Formula & System & Functional & Remark & Contact hyperfine coupling to the Zn-67 nucleus [MHz] & ⁶⁷Zn hyperfine coupling A_xx (smallest-magnitude principal value) [MHz] & Principal ⁶⁷Zn HFCC (middle in magnitude) [MHz] & ⁶⁷Zn HFC tensor principal value of greatest magnitude [MHz] \\
\hline
amorphous In-Ga-Zn-O (In:Ga:Zn = 1:3:6) & Zn atom (neighbours O at 1.97, 2.03, 2.09 and 2.10 Å; H at 1.70 Å; nearest metal Zn at 2.95 Å; 1.7 Å from the defect) at interstitial H (charge 0; as H on metal; nearest metals Zn at 1.7 Å, In at 2.3 Å, Zn at 2.5 Å, Ga at 2.6 Å and Ga at 3.2 Å) & LAK on r²SCAN geometries & a learned potential made the glass; the structure isn't a minimum in HSE06; the isotropic part lacks core polarization; this form is never the stable one in HSE06 & -56.6 & -40.6 & -56.0 & -73.2 \\
a-GaZnO (Ga:Zn = 1:2) & Zn atom (neighbours O at 1.90, 1.97, 2.03 and 2.08 Å; nearest metal Zn at 2.99 Å; 3.94 Å from the defect) at interstitial H (charge 0; as H on metal; nearest metals Zn at 1.7 Å, Zn at 1.8 Å, Zn at 1.9 Å, Zn at 2.8 Å and Zn at 3.5 Å) & r2SCAN meta-GGA & a learned potential made the glass; the structure isn't a minimum in HSE06; the isotropic part lacks core polarization; this form is never the stable one in HSE06 & -8.1 & -4.7 & -9.4 & -10.1 \\
amorphous InGaZnO4 of low density (5.53 g/cm³) & Zn atom (neighbours O at 1.91, 2.01, 2.02 and 2.12 Å; H at 1.79 Å; nearest metal In at 3.04 Å; 1.79 Å from the defect) at interstitial H (charge 0; as H on metal; nearest metals Zn at 1.8 Å, Zn at 1.8 Å, Zn at 3.4 Å, Zn at 3.4 Å and Ga at 3.5 Å) & LAK on r²SCAN geometries & a learned potential made the glass; the isotropic part lacks core polarization; this form is never the stable one in HSE06 & -48.6 & -30.0 & -51.3 & -64.5 \\
amorphous In-Ga-Zn-O (In:Ga:Zn = 1:1:2) & Zn atom (neighbours O at 1.91, 1.94, 1.97 and 2.05 Å; nearest metal Zn at 3.20 Å; 2.34 Å from the defect) at interstitial H (charge 0; as H on metal; nearest metals Zn at 1.7 Å, Ga at 2.0 Å, Zn at 2.3 Å, Ga at 2.5 Å and Ga at 3.4 Å) & HSE06 on r²SCAN geometries & a learned potential made the glass; the structure isn't a minimum in HSE06; the isotropic part lacks core polarization; this form is never the stable one in HSE06 & -11.8 & -11.3 & -11.6 & -12.5 \\
amorphous Ga-Zn oxide (Ga:Zn = 1:5) & Zn atom (neighbours O at 1.83, 1.90 and 2.03 Å; H at 1.68 Å; nearest metal Zn at 2.71 Å; 1.68 Å from the defect) at interstitial H (charge 0; as H on metal; nearest metals Zn at 1.7 Å, Zn at 1.8 Å, Zn at 3.0 Å, Zn at 3.1 Å and Zn at 3.3 Å) & HSE06 on r²SCAN geometries & a learned potential made the glass; the isotropic part lacks core polarization; this form is never the stable one in HSE06 & -88.0 & -71.0 & -82.0 & -110 \\